| crystal | case | theory | remark | result |
|---|---|---|---|---|
| C substituting for Si at the coincidence interface of tetragonal MoSi2(110) with Si-terminated 3C-SiC(111) | one solute atom per 0.71 nm², matched at 4:9 surface cells, rotated by 0.1°, SiC strained by -2% and -2.3% | RPBE | the same calculation in r2SCAN missed its lab check; an idealized interface, with no sites tried inside the SiC; a lower, rearranged form isn't counted; includes a transfer of charge that parted faces wouldn't have | solute-induced change in the work of separation per solute atom in the Rice-Wang model, solute on the SiC side after fracture (negative = embrittling) -0.80 eV |
| fcc Ir Σ11 (113)[1-10] symmetric tilt grain boundary containing Ge solute | solute coverage of one atom per 0.86 nm² | DFT-PBEsol | only its sign in r2SCAN was checked against measurements | Rice-Wang ΔW_sep per solute, no solute migration to a better surface site after cleavage (< 0 embrittling) -1.59 eV |